{"formula": "Ir₂TiMg", "sg": "Fm3̄m", "xc": "r2SCAN meta-GGA", "nearest neighbours (Mg–Ir) [Å]": 2.66, "nearest neighbours (Ti–Ir) [Å]": 2.66}
{"formula": "Sn₂Au₃Ag", "sg": "Cmcm", "xc": "r2SCAN meta-GGA", "field gradient Vzz (Ag) [×10²¹ V/m²]": -4.04, "field gradient's asymmetry (Ag)": 0.89}